DFT results

crystal & space group & case & lab value & functional & remark & result \\
\hline
TiMo8 & C2/m & - & - & LDA & - & N(E) within ~0.2 eV of EF 0.578 states/eV per atom \\
Nb3V & Fm-3m & (1 1 0)-oriented surface, 4.5-Å-thick slab & - & PBEsol & - & workfunction 4.50 eV \\
LaScNi4 & F-43m & Hf-on-Sc substitution (Hf_{Sc}), 1 out of 4 & - & HSE06 & - & N(E) within ~0.4 eV of EF 0.409 states/eV per atom \\
Al4N2PAs & P3m1 & (11-20)-oriented surface, 8.8-Å-thick slab & - & r2SCAN & - & mean NN distance 2.028 angstrom; slab thickness between the outermost nuclei 8.585 angstrom; closest atom–atom distance 1.763 angstrom \\
ordered PbS0.2Te0.8 & C2/m & (1 0 0)-oriented surface, 12.9-Å-thick slab & - & LDA & - & E_vac − E_VBM 5.17 eV \\
orthorhombic tungsten trioxide & Pbcn & - & WO3 (P21/c): band gap 2.7 eV (indirect) & optB88-vdW & - & calculated max. energy gap near EF 1.468 eV; calculated HOMO-LUMO gap 1.468 eV \\
Ti2GaN & P63/mmc & In-on-Ti substitution (In_{Ti}), x_In = 25% & - & PBEsol & - & N(E) within ~0.4 eV of EF 0.404 states/eV per atom \\
NiAs-type nickel polonide & - & (10-10)-oriented surface, 7.2-Å-thick slab & - & HSE06 & doubtful & workfunction 4.22 eV \\
Y2Pt3Cu & P63/mmc & (10-10) surface, 9.4 Å film & - & PBEsol & - & surface formation energy 1.79 J m-2 \\
CaNi2In2 & C2/m & (0 1 0)-oriented surface, 8.0-Å-thick slab & - & r2SCAN+rVV10 & - & surface formation energy 1.27 J m-2 \\
AgCuAl2S4 & I-42m & (1 0 0)-oriented surface, 13.3-Å-thick slab & - & sX-LDA & - & E_vac − E_VBM 6.68 eV \\
CaLaGaSi & Amm2 & Sn substituting for Si, 1 in 7 & - & BEEF-vdW & doubtful: it includes the strain energy of another functional's geometry & substitution energy E_sub 0.00 eV \\
HfNb2Si2 & - & (100) surface slab, thickness t ≈ 10 Å (ordered-cell indices), Ta substitution at the outermost Nb sites & - & LDA & - & calculated energy band gap 0.00 eV \\
Ruddlesden-Popper Ba2SnO4 & I4/mmm & Ni substituting for Sn, 1 in 5 & - & PBE0 & - & calculated HOMO-LUMO gap 3.289 eV \\
Ti2Al & P-62m & - & - & r2SCAN & - & volume 16.7 Å3/atom \\
In4AlPAs4 & I-4m2 & Sn substituting for In (next to 2 As and 2 P), 1 in 12 & - & r2SCAN+rVV10 & - & substitution energy E_sub 1.40 eV \\
Ba5SnS6 & C2/m & neutral native Ba interstitial (Ba_{i}), 36-atom simulation cell, with respect to the elemental phases & - & optB88-vdW & - & formation energy 0.21 eV \\
Ag3AsS4 (silver thioarsenate) & Pmn21 & Te-on-S substitution (Te_{S}) (site 1 of 3), 1 out of 16 & - & HSE06 & - & substitution energy E_sub 0.47 eV \\
CsRbCaCl4 & I4mm & (100) surface, 8.0 Å film & - & GAM & - & calculated minimum direct band gap 4.517 eV \\
Y6Bi3TeSe2 & C2/m & (0 1 0)-oriented surface, 6.4-Å-thick slab & - & HSE06 & - & N(E) within ~0.2 eV of EF 0.315 states/eV per atom \\
La4Sn2O & I4/mmm & (1 0 0)-oriented surface, 7.2-Å-thick slab & - & HSE06 & doubtful: it includes the strain energy of another functional's geometry & surface formation energy 0.91 J m-2 \\
Fe5Pt5Pd2 & C2/m & (1 0 0)-oriented surface, 12.1-Å-thick slab & - & r2SCAN & - & magnetization M 1.53 μB/atom \\
K2CdCl4 & C2/m & Br substituting for Cl (next to 2 Cd), 1 in 16 & - & HSE06 & - & calculated max. energy gap near EF 4.867 eV; calculated HOMO-LUMO gap 4.867 eV \\
Cu2CoCrO4 & C2/m & N-on-O substitution (N_{O}) (next to 3 Co and 1 Cu), 1 out of 16 & - & r2SCAN & doubtful & substitution energy E_sub 3.23 eV \\